First-principles data

## TiP-type ZrAs (11-20) surface (P63/mmc, No. 194), t_film = 3.8 Å
PBEsol results
⟨dNN⟩: 2.620 Å
slab thickness d between the centres of the outermost atoms: 2.551 Å
separation of the closest pair of atoms: 2.620 Å

## HfSnSiGeO8 (I-4)
MACE-MPA-0 (machine-learned potential) results
B0: 217 GPa

## monoclinic NiTe2 (C2/m, No. 12), Co_Ni center, -0.75% biaxial strain in the (10-10) plane, 1/8 doping
rev-vdW-DF2 results
DOS within ~0.4 eV of EF: 0.516 states/eV per atom

## marcasite FeTe2 (001) surface, t_film = 11.5 Å
PBEsol results
remark: doubtful
surface formation energy: 1.2 J/m^2

## body-centered cubic Au (111) surface, t_film = 13.1 Å
PBE+SOC results
DOS within ~0.2 eV of EF: 0.282 states/eV per atom

## orthorhombic TiSi (100) surface (Cmmm, No. 65), t_film = 7.2 Å
PBEsol results
⟨dNN⟩: 2.618 Å
slab thickness d between the centres of the outermost atoms: 5.473 Å
separation of the closest pair of atoms: 2.586 Å

## rhombohedral Ti7CN6 (R-3m, No. 166)
SevenNet-l3i5 (machine-learned potential) results
B0: 288 GPa

## orthorhombic ordered Sn0.25Ge0.25Si0.5O2 (Immm, No. 71)
WC results
remark: doubtful: it includes the strain energy of another functional's geometry
excess enthalpy over a mechanical mixture of Cmmm GeSiO4 and Cmmm SnSiO4: 19.82 meV/atom